Calculated properties

At the DFT-r2SCAN level, Ti5NbAl4 [P4/mmm] (remark: elastically unstable) shows a density of 4.43 g/cm³.

At the DFT-r2SCAN level, Ca2Al3Si4 [Cmc21] shows a density of 2.70 g/cm³.

According to DFT-r2SCAN, Ca₃Sr₈ [C2/m, no. 12] has a density of 2.35 g/cm³.

At the r2SCAN+U level, RbMoO₅PCl [P4/nmm, no. 129] shows a density of 3.43 g/cm³.

Measurements on CoLaO3 (R-3c) find a density of 7280 kg/m³ (298 K, theoretical density from lattice constants). At the r2SCAN+U level, rhombohedral perovskite CoLaO₃ shows a density of 7.32 g/cm³.

At the DFT-r2SCAN level, Au₆MgSb [P4/mmm, no. 123] (remark: elastically unstable) shows a density of 14.9 g/cm³.

At the DFT-r2SCAN level, Cu₂O₅As [Pnnm, no. 58] shows a density of 4.59 g/cm³.

At the DFT-r2SCAN level, AuLaGe₃ [I4mm, no. 107] (remark: elastically unstable) shows a density of 8.63 g/cm³.

At the DFT-r2SCAN level, Ge2Ta2O7 [Cmc21] shows a density of 7.08 g/cm³.

According to DFT-r2SCAN, La2Pt4Zn3Sn [P-4m2] (remark: elastically unstable) has a density of 11.4 g/cm³.

At the DFT-r2SCAN level, Ag₂GeF₆ [P2₁/c, no. 14] shows a density of 5.57 g/cm³.

At the DFT-r2SCAN level, RhNb₆Ti [Cmmm, no. 65] shows a density of 8.55 g/cm³.

At the DFT-r2SCAN level, GaCa₂F₇ [Pnma, no. 62] shows a density of 3.53 g/cm³.

At the DFT-r2SCAN level, Ir₂NiCo [C2/m, no. 12] shows a density of 16.3 g/cm³.

At the DFT-r2SCAN level, GaPt₃La₂Si₄ [P4̄m2, no. 115] shows a density of 9.43 g/cm³.

At the r2SCAN+U level, FeAg₃O₄ [I4̄2m, no. 121] shows a density of 6.27 g/cm³.

At the DFT-r2SCAN level, La2NiRhSn4 [Amm2] (remark: metallic, and in good metals electrons carry most of the heat) shows a density of 7.83 g/cm³, a hydrostatic bulk modulus of 83.8 GPa, a Debye temperature of 238 K and a minimum lattice thermal conductivity of 0.54 W/(m K).

At the DFT-r2SCAN level, RuAgO₄F [C2/m, no. 12] shows a density of 4.11 g/cm³.

According to r2SCAN+rVV10, HgKI₃ [Pna2₁, no. 33] has a density of 5.08 g/cm³.

At the DFT-r2SCAN level, Ru₄MnGe₃ [I4/mmm, no. 139] shows a density of 10.4 g/cm³.

At the DFT-r2SCAN level, Zn₂Rh₂Ba [Fddd, no. 70] shows a density of 7.58 g/cm³.

According to r2SCAN+U, WSi2O6 [C2/c] has a density of 5.02 g/cm³.

At the r2SCAN+rVV10 level, Bi₃Pt₄Ba₂Sb [P4̄m2, no. 115] shows a density of 11.7 g/cm³.

According to DFT-r2SCAN, GaZn₄Pt₃Sr₂ [P4̄m2, no. 115] has a density of 9.24 g/cm³.

According to r2SCAN+U+rVV10, NiCs₃Cl₇ [P4/mbm, no. 127] (remark: elastically unstable) has a density of 3.56 g/cm³.

According to r2SCAN+rVV10, Ge₅Te₄S [Imm2, no. 44] has a density of 5.82 g/cm³.

At the DFT-r2SCAN level, CoTmGe₂ [Cmcm, no. 63] shows a density of 9.09 g/cm³.

According to DFT-r2SCAN, In₃AsO₇ [C222₁, no. 20] has a density of 7.06 g/cm³.

According to DFT-r2SCAN, Ag₂GeTeO₆ [R3, no. 146] has a density of 6.60 g/cm³.

According to r2SCAN+rVV10, Ce₂CsS₆ [Amm2, no. 38] has a density of 4.00 g/cm³.

According to DFT-r2SCAN, LaY3(BO3)4 [R32] has a density of 4.19 g/cm³.

At the DFT-r2SCAN level, TaScSr₂O₆ [C2/m, no. 12] shows a density of 6.30 g/cm³.